amorphous In-Ga-Zn oxide (In:Ga:Zn = 4:2:3), O atom (neighbours Ga at 1.90 Å (which has 4 O), Ga at 1.92 Å (4 O), In at 2.17 Å (3 O); 3.79 Å from the defect) at an O vacancy holding one H (charge 0; as H on metal; the missing O was bonded to 2 In and 1 Zn; nearest metals In at 1.8 Å, Zn at 2.0 Å, In at 2.2 Å, In at 3.5 Å and Ga at 3.5 Å) by DFT (r2SCAN) (remark: a learned potential made the glass; it may ionize in a larger cell; this form is never the stable one in HSE06) -> spin-up minus spin-down s-electron count in the atomic PAW sphere 0.004 electrons, p-projected spin density integrated over the atomic PAW sphere 0.038 electrons
clean Si(001)-2×1, band of the Sb-H stretch of SbH2 bonded to Si (the higher in wavenumber of 2 such; one mode per cell) at the reacting site after the step SbH3(g) → SbH2* + H* (at the two atoms of one dimer (bare Si and bare Si)), 2.4 nm² cell by r²SCAN+rVV10 (remark: the product may have lower forms) -> avg. bond length (stretching bonds) 1.724 Å, longitudinal interatomic force constant (Cartesian IFC) of the bond 13.2 eV/Å²
amorphous multicomponent oxide with In, Ga and Zn cations in a mole ratio of 5:1:6, O atom (bonded to 1 In and 2 Zn; to 2 In and 2 Zn without the defect; 3.49 Å from the defect) at an O vacancy holding one H (charge -1; as H on metal; the missing O was bonded to 1 In, 1 Ga and 1 Zn; nearest metals In at 1.7 Å, In at 2.0 Å, In at 2.3 Å, Zn at 2.3 Å and Zn at 3.7 Å) by DFT (r2SCAN) (remark: such values missed their lab check; a learned potential made the glass; the structure isn't a minimum in HSE06; metals trap two of the electrons, and in HSE06 such forms are almost never as stable as charge +1) -> C_Q(¹⁷O) 2.78 MHz, electric field gradient asymmetry parameter 0.40
wz-GaN with a cation-site In concentration of 33.3%, (0001) monodomain film, in-plane biaxial strain +2%, a single quasi-random Ga₃₂In₁₆N₄₈ configuration by DFT-LDA (remark: the same calculation in r2SCAN+rVV10 missed its lab check) -> d33,f along the film normal 4.23 pm/V
bare MgO(100), O atom (bonded to 2 H, and to Mg of the surface; donating an H bond to O) of intact adsorbed H2O, coverage 0.71 per nm² by PBEsol ΔSCF on r²SCAN+rVV10 geometries (remark: not checked against measurements) -> ΔEB(O 1s) relative to O bound to 2 H in H₂O(g) -2.07 eV
otherwise H-covered Si(110), reaction Cl* + H* → HCl(g) (recombinative desorption) at two top atoms that surface each other across a trough (Ge-Cl and Ge-H), 1.25 nm² cell by rev-vdW-DF2//r²SCAN+rVV10 (remark: not checked against measurements) -> energy of reaction to the separated products 2.29 eV
the reaction HCOOH* → CHOH* + O* on Mo(110) precovered with 7.1 F per nm², 1.12 nm² cell by rev-vdW-DF2 (remark: this method missed its lab check on clean surfaces' barriers; the barrier may be too high, as the path starts above the reactants' lowest state; the layer rearranges into a higher form than its reference, and a lower one may exist) -> transition-state destabilization relative to the clean surface, both energies referenced to the gas (positive = less stable) 0.41 eV
COOH adsorbed on Al-terminated Al3Ti(110) by rev-vdW-DF2 -> sum of net atomic Bader charges over the adsorbate -0.96 e, ΔWF on adsorption, 1.4 nm² per adsorbate -0.01 eV, highest adsorbate normal-mode frequency (harmonic approximation) 3595 cm-1
α-quartz silicon dioxide, C_{Si}-N_{O} complex, net charge -1 e by DFT (r2SCAN) (remark: such values missed their lab check; the frozen core may make Si's shifts 10 to 20% too large) -> initial-state Si 2p BE shift vs. pristine bulk (one atom, 2.2 Å from defect center) -1.69 eV, initial-state Si 2p BE shift vs. pristine bulk (one atom, 2.9 Å from defect center) -0.78 eV, initial-state chemical shift of the Si 2p binding energy with respect to the defect-free host, averaged over 2 atoms located 3.2 Å from the center of the defect -0.83 eV, initial-state Si 2p BE shift vs. pristine bulk (one atom, 3.9 Å from defect center) -0.89 eV
amorphous InGaZnO₄ cooled from the melt at 270 K/ps, O atom (of a hydroxyl; neighbours Ga at 1.95 Å (which has 4 O), In at 2.29 Å (6 O); H at 0.974 Å; 0.97 Å from the defect) at interstitial H (charge -1; as a hydroxyl; nearest metals Ga at 2.4 Å, In at 2.5 Å, Zn at 2.6 Å, In at 2.7 Å and Zn at 2.7 Å) by LAK ΔSCF on r²SCAN geometries (remark: a learned potential made the glass; it may ionize in a larger cell; metals trap two of the electrons, and in HSE06 such forms are almost never as stable as charge +1; includes a lasting rearrangement of the glass; without the cell's charged background, about 0.2 eV higher per unit of positive charge) -> XPS chemical shift ΔEb of the O 1s level relative to its mean in the defect-free film 1.57 eV
bare Ir(111), C atom (bonded to F and 2 C, and to Ir of the surface; one of 2 alike) of intact adsorbed hexafluorobutadiene, coverage 0.98 per nm² by RPBE ΔSCF on r²SCAN+rVV10 geometries (remark: not checked against measurements) -> core-level C 1s binding-energy shift (relative to C bonded to 2 C and F in gaseous C4F6, after adding the adsorbate-free surface's work function) -3.15 eV
gaseous O2, name: oxygen by B2GP-PLYP-D3(BJ)//ωB97X-D3(BJ) (remark: the singlet is spin-contaminated, so the true gap is probably about twice this) -> electronic energy difference (singlet minus triplet) 0.48 eV
monoclinic hafnium dioxide (space group P2₁/c, no. 14), point defect Hfᵢ, net charge 0 e by DFT (r2SCAN) (remark: such values missed their lab check) -> initial-state O 1s BE shift vs. pristine bulk (one atom, 3.0 Å from defect center) 0.09 eV, initial-state O 1s BE shift vs. pristine bulk (one atom, 3.2 Å from defect center) -0.20 eV, initial-state O 1s BE shift vs. pristine bulk (one atom, 3.3 Å from defect center) -0.01 eV
an adatom of Ti on free-standing monolayer SnS (puckered) by rev-vdW-DF2 (remark: the same atoms are lower as another defect; one charge is never the lowest in HSE06 (negative U); such values missed their lab check) -> (+/0) charge transition level above the VBM 1.11 eV, (+/0) charge transition level below the CBM 0.40 eV, absolute (+1/0) transition level (vacuum level = 0) -3.69 eV
amorphous In-Zn oxide (In:Zn = 1:5), O atom (bonded to 1 In and 3 Zn; 3.71 Å from the defect) at an O vacancy (charge 0; the missing O was bonded to 3 In; nearest metals In at 1.8 Å, In at 1.9 Å, In at 2.3 Å, Zn at 3.1 Å and Zn at 3.2 Å) by DFT (r2SCAN) (remark: not checked against measurements; a learned potential made the glass; with the core hole its sign may differ) -> initial-state ΔBE(O 1s) vs. the O mean in the defect-free film -0.04 eV, O 1s BE shift (initial state only, same atom, defective minus pristine) -0.12 eV
polar orthorhombic (Pca21) ZrO2 with Ce on 9.38% of the cation sites, stress-free, one quasi-random Zr29Ce3O64 cell, single domain, axis 1 the long one and 3 along the polarization as counted from fluorite by DFT-LDA (remark: not checked against measurements) -> stiffness coefficient C44 81 GPa, stiffness coefficient C55 84 GPa, stiffness coefficient C66 118 GPa
nitrogen substituting for oxygen in amorphous indium zinc oxide with In:Zn = 1:2, O site, d(Zn–O) = 1.86, 1.90, 1.90 Å in the defect-free cell by HSE06 (relaxed in HSE06) (remark: a learned potential made the glass; not checked against measurements, and a related check on crystals missed; the RPA puts such levels lower in energy; one site in one model) -> (+/-) charge transition level below the CBM 0.43 eV
N(Si)2(Al) dangling-bond defect near the interfaces of Si₃N₄ with the polar faces of Al₀.₂₅Ga₀.₇₅N, 1.2 Å into the amorphous Si3N4 from interface 1, the metal face, (0001), of Al0.25Ga0.75N against Si3N4, total charge +1, reaction: N-H + H on an anion → bare N + H2 by r²SCAN + harmonic transition-state theory (remark: one path at one site in one model; an end point may not be fully relaxed; more than one step, with one saddle converged; a lower spin state wasn't relaxed; no saddle lies above both ends; only H's modes are counted, with one too many at the saddle; no tunnelling; not checked against measurements) -> H/D KIE for the forward step at 125 °C 4.6, H/D KIE for the forward step at 400 °C 2.0
Σ13 (320)[001] symmetric tilt grain boundary in rock-salt ZrN by DFT (r2SCAN) (remark: not checked against measurements) -> work of separation 2.34 J m⁻²
gas-phase ion-pair formation e⁻ + ZnCl(NEt2) → Zn(NEt2)⁺ + Cl⁻ + e⁻ by r²SCAN-D4//ωB97X-D3(BJ) (remark: not checked against measurements) -> thermochemical threshold Eth(0 K) 8.03 eV
nickel monosilicide (NiSi) (space group Pnma, no. 62), point defect Niᵢ by LAK + defect scattering theory (remark: not checked against measurements) -> Tr(Δρ0)/(3c) (c → 0) 3.96 μΩ cm per at.%
cubic yttrium(III) oxide (space group Ia3̄, no. 206), point defect Si_{Y}, most stable geometry for each charge state by DD-r²SCAN (remark: not checked against measurements) -> Ω_rel for q = +1 with EF at the valence-band maximum -12.5 Å^3, relaxation volume in charge state +1 with the Fermi level at the conduction band minimum -7.9 Å^3, lowest (most negative or least positive) strain derivative of the formation energy among defect orientations, (001) biaxial tension, charge state +1, Fermi level at the valence band maximum 81 meV/%, biaxial strain coefficient of the defect formation energy ((001) plane, tensile positive), highest value over all orientations, charge state +1, Fermi energy at the valence-band edge 145 meV/%, rate of change of the formation energy with uniaxial-stress tensile strain along [110], q = +1, Fermi energy at the valence band edge, lowest value over orientations 4 meV/%, maximum strain derivative of the defect formation energy over orientations, uniaxial tension along [110], charge state +1, Fermi level at the VBM 59 meV/%
silicon nitride (Si₃N₄), recoil event initiated on the nitrogen sublattice, beta-Si₃N₄ lattice, 182 atoms, 0 K, site with 3 Si nearest neighbours and on no triad axis, knock-on direction ca. 3° off [0001], at 34° to an outgoing bond vector, extrapolating to pass 0.1 Å from an N site after 2.9 Å, single run at recoil energy 20.6 eV by r²SCAN molecular dynamics -> displacement of the primary knock-on atom from its lattice site at 2.73 fs 0.45 Å, displacement of the primary knock-on atom from its lattice site at 3.47 fs 0.55 Å, displacement of the primary knock-on atom from its lattice site at 5.14 fs 0.77 Å, displacement of the primary knock-on atom from its lattice site at 8.11 fs 1.05 Å, displacement of the primary knock-on atom from its lattice site at 12.48 fs 1.40 Å, displacement of the primary knock-on atom from its lattice site at 18.94 fs 1.76 Å
cobalt disilicide (CoSi₂) (space group Fm3̄m, no. 225), freestanding (111) thin film (t = 3.07 nm), atomic layers: 30, termination: Si on Co (both surfaces), as-cut outer layer spacing: 0.77 Å by PBEsol on rescaled r²SCAN geometries (remark: not checked against measurements) -> energy ΔE above the bulk crystalline phase (T = 0 K) 0.088 eV atom⁻¹, excess energy per unit nominal surface area at 0 K 1.73 J m⁻²
Gd,Si-codoped polar orthorhombic (Pca2_1) Hf₀.₅Zr₀.₅O₂ with Gd on 12.5% and Si on 6.25% of the cation sites and compensating vacancies on 3.12% of the O sites, 0 GPa, one Hf₁₃Zr₁₃Gd₄Si₂O₆₂ quasirandom supercell, spatially uniform +P to −P switching, cross-plane oxygen motion through Pbcm by r²SCAN+rVV10 (remark: not checked against measurements; a more distorted form of the stress-free polar phase is lower) -> polarisation switching barrier 171.7 meV per formula unit, ΔE between final and initial polarization states, E_final − E_initial, with dopants kept on their original sites 32.0 meV per formula unit, Ps = ΔP/2 along the c axis 71.6 μC/cm2
gas-phase ion-pair formation e⁻ + iPrOH → CH3CH(CH2)OH⁺ (rearranged) + H⁻ + e⁻, parent molecule: isopropanol by CCSD(T)//ωB97X-D3(BJ) (remark: not checked against measurements) -> thermochemical threshold Eth(0 K) 9.44 eV
beta-gallia, C_{O}-F_{O} complex, charge 0, spin 1/2, on the O site with 3 Ga at a mean 1.91 Å and the O site with 3 Ga at a mean 1.87 Å, about C1 symmetry, nucleus: O with 3 Ga at 1.84 to 1.95 Å, 2.81 Å from the atom with the most spin by hybrid DFT (HSE06) (remark: this charge is never the stable one) -> ¹⁷O A-tensor eigenvalue of smallest magnitude -20.5 MHz, ¹⁷O A-tensor eigenvalue of intermediate magnitude -20.6 MHz, ¹⁷O principal hyperfine coupling constant (largest in magnitude) -39.5 MHz, core contribution to the ¹⁷O Fermi contact term 4.82 MHz
wurtzite ZnO (space group P63mc), interstitial O, charge +1, spin 1/2, about C1 symmetry, nucleus: O with 1 O at 1.32 Å and 2 Zn at 2.07 Å, part of the defect and with the most spin, mean of 2 alike by PBEsol on HSE06 geometries -> isotropic hyperfine interaction with the oxygen-17 nucleus -18.2 MHz, anisotropic ¹⁷O hyperfine coupling constant b (A∥ = a + 2b) -61.9 MHz, electric quadrupole interaction constant eQV_zz/h of O-17 13.5 MHz, net spin within the atom's Voronoi cell 0.355 electrons
wz-GaN with a cation-site Y concentration of 16.7%, (0001) film, -2% epitaxial strain, one Ga₄₀Y₈N₄₈ SQS supercell by r²SCAN+rVV10 (remark: not checked against measurements) -> electromechanical coupling factor kt² 2.4 %
BeO (space group P63mc), slip by 1/3[-12-10] on (10-10), between atomic planes 1.55 Å apart by DFT (r2SCAN) (remark: not checked against measurements) -> γus (normal relaxation only) 2681 mJ/m², normalised shear displacement at the peak of the γ-line, out-of-plane relaxation only 0.5, τ_max (relaxed only along the normal) 34.36 GPa
Ti-substituted Pca2₁ Hf₀.₅Zr₀.₅O₂, 6.25% of cation sites, film orientation (111), -2% biaxial strain, single quasi-random Hf₁₅Zr₁₅Ti₂O₆₄ supercell, lowest unconstrained path located for switching 32 formula units by HSE06 on r²SCAN+rVV10 geometries (remark: not checked against measurements) -> polarisation switching barrier 26.8 meV per formula unit
4H-silicon carbide, B_{Si}-B_{Si} complex, 4H polytype, charge -1, spin 1/2, on the hexagonal site of Si and the hexagonal site of Si, about C1 symmetry, nucleus: C with 1 B at 1.79 Å and 3 Si at 1.88 to 1.89 Å, 2.72 Å from the atom with the most spin by hybrid DFT (HSE06) -> isotropic ¹³C hyperfine coupling constant 42.3 MHz, ¹³C anisotropic hyperfine parameter b (A∥ = a + 2b) 7.73 MHz, net spin within the atom's Voronoi cell 0.075 electrons, site-projected net spin of s character (PAW sphere) 0.007 electrons, p-projected spin magnetization within the atom's PAW sphere 0.043 electrons